At the r2SCAN meta-GGA level, BaPd3P2 (space group C2/m) shows an interband imaginary permittivity ε″ at 0.5 eV of 70, an interband imaginary permittivity ε″ at 0.75 eV of 44, an interband imaginary permittivity ε″ at 1 eV of 34, an interband imaginary permittivity ε″ at 1.25 eV of 25, an interband imaginary permittivity ε″ at 1.5 eV of 17 and an interband imaginary permittivity ε″ at 2 eV of 10.
At the r2SCAN+rVV10 level, monoclinic CsMgZnCl5 (space group C2/c) shows a valence-band separation Ev1 − Ev2 of 0.00 eV.
At the r2SCAN+rVV10 level, orthorhombic BaAg2HfS4 (space group I222) shows an effective electron mass in the a direction of 0.62 m_e, an electron effective mass along c of 0.74 m_e and an electron m* (∥ b) of 1.1 m_e.
At the r2SCAN meta-GGA level, monoclinic Sc2InGe (space group P21/m) shows a density of states at the Fermi level of 0.67 per eV per atom.
At the r2SCAN meta-GGA level, TiIrPdCu (space group F-43m) shows a copper 3d occupation number per atom of 9.7 and an occupied Cu 3d band center relative to the Fermi level of -2.70 eV.
At the r2SCAN meta-GGA level, tetragonal Mg2Co (space group I4/mcm) shows a Mg-site Vzz of -2.51 ×10²¹ V/m², an electric field gradient asymmetry η at the magnesium nucleus of 0.31, an unsigned quadrupole coupling constant (QCC) of Mg of 12.1 MHz, a frequency of the uppermost Mg NQR line of 3.56 MHz, a Co-site Vzz of 1.96 ×10²¹ V/m² and an electric field gradient asymmetry η at the cobalt nucleus of 0.00.
At the r2SCAN meta-GGA level, La3AuSi3 (space group Imm2) shows a maximum ρλ over the transport axes of 345 ×10⁻¹⁶ Ω m².
According to r2SCAN+rVV10 shifted to the HSE06 gap, rhombohedral FrK2Ag3As2 (space group R-3m) has a refractive index n (λ → ∞) of 2.80, an ion-clamped dielectric constant of 7.84, a n at 589 nm of 3.51, a zero-frequency electronic birefringence Δn(0) of 0.056, a birefringence at a wavelength of 589 nm of 0.263 and a direct optical absorption onset E_onset at 1 μm⁻¹ of 1.56 eV.
According to r2SCAN meta-GGA, orthorhombic Ca2Rh2AsP (space group Pmc21) has a shortest Rh–P bond length of 2.19 Å, a shortest Rh–As bond length of 2.50 Å, a shortest Ca–P bond length of 3.01 Å and a shortest Ca–Rh bond length of 3.02 Å.
At the r2SCAN meta-GGA level, PtRhF6 (space group P-1) shows a stiffness coefficient c44 of 40.8 GPa, a stiffness coefficient c55 of 49.9 GPa, a stiffness coefficient c66 of 27.7 GPa, a stiffness coefficient c14 of 18.7 GPa, a stiffness coefficient c15 of -3.6 GPa and a stiffness coefficient c16 of 1.5 GPa.
At the r2SCAN meta-GGA level, Zr2CuSb (space group P21/m) shows an average net Bader charge per Zr atom of 1.35 e, an average net Bader charge per Cu atom of -1.28 e and an average net Bader charge per Sb atom of -1.42 e.
At the r2SCAN shifted to the HSE06 gap level, CrAlP (space group I4mm) shows a refractive index n (λ → ∞) of 4.82, an ion-clamped dielectric constant of 23.2, a n at 589 nm of 5.52, a zero-frequency electronic birefringence Δn(0) of 0.199, a birefringence at a wavelength of 589 nm of 0.284 and a direct optical absorption onset E_onset at 1 μm⁻¹ of 1.00 eV.